Computed values

With OFR2, we obtain for VMgO3 (Cmcm, No. 63) a net magnetic moment μ of 0.2 μ_B/atom.
With PBEsol, we obtain for IrRu7 (P-6m2, No. 187) a V/N of 13 Å³/atom.
Calculations on GeAs4STe6 (P-3m1, No. 164) (+1.5% biaxial strain in the (0001) plane, other dimensions held) with r2SCAN0 yield a calculated Eg (direct) of 1.097 eV.
Calculations on CoPtNi2Ge2 (P4mm) (on the lattice of PdPtNi2Ge2) with PBEsol yield a net magnetic moment μ of 0.1 μ_B/atom.
With PBEsol, we obtain for AlCoFe2C (P4/mmm, No. 123) (at 1.5 GPa) an electronic density of states near the Fermi level (within about 0.2 eV) of 0.927 states/eV per atom, a spin polarization near the Fermi level of -34.30 %, a maximum atom-resolved spin moment of 0.853 Bohr magnetons, an E_MAE (easy axis > 0) of -0.027 meV/atom, a MAE per unit volume (positive for easy-axis anisotropy) of -0.424 MJ/m³ and an orbital magnetic moment of the most magnetic element of 0.011 Bohr magnetons.
With PBEsol, we obtain for Fe2MnSi3 (Cmmm, No. 65) a ΔHf of -0.4 eV per atom.
Calculations on GePBr (P63mc) (at 2 GPa) with rev-vdW-DF2 (remark: without LO-TO splitting) yield a highest phonon wavenumber at q = 0 (without LO–TO splitting) of 342 cm-1.
As measured, CaC2 (I4/mmm) has a formation enthalpy of -59.1 kJ/mol (298 K). Calculations on calcium carbide (CaC2) (P-1, No. 2) (started as P-1 (form 2)) with PBEsol+D3 (remark: doubtful: it includes the strain energy of another functional's geometry) yield a ΔHf of 0.1 eV per atom.
Calculations on Al4Ga4TeSe7 (P3m1, No. 156) with PET-MAD-S 1.6+D3(BJ) (machine-learned potential) yield a lowest optical phonon frequency at Γ (imaginary shown as negative) of 12.71 cm-1.
Calculations on Nb6BaO16 (Amm2, No. 38) with r2SCANh yield a V/N of 13 Å³/atom.
Calculations on AlAuGeSe4 (I-4, No. 82) (on the lattice of AuAlSiSe4) with r²SCAN (remark: doubtful) yield a mh* (harmonic average over directions) of 1.354 m₀.
Calculations on V2RuIrRh8 (C2/m) (+3.6% shear strain between [100] and [010]) with r2SCAN+SOC yield an electronic density of states near the Fermi level (within about 0.4 eV) of 0.890 states/eV per atom.
Calculations on WNiMn2O6 (R3, No. 146) with r²SCAN yield a maximum atom-resolved spin moment of 4.480 Bohr magnetons.
With r²SCAN, we obtain for Pt5Re3 (Cmmm, No. 65) an electronic density of states near the Fermi level (within about 0.4 eV) of 1.069 states/eV per atom.
With vdW-DF-cx, we obtain for Pt3Mo (P6_3/mmc, No. 194) (on the lattice of MoNi3) an electronic density of states near the Fermi level (within about 0.2 eV) of 0.631 states/eV per atom.
Calculations on HfNiAl (P-62m) (-1.2% uniaxial strain along [1-100]) with PBEsol yield a calculated band-gap energy of 0.0 eV.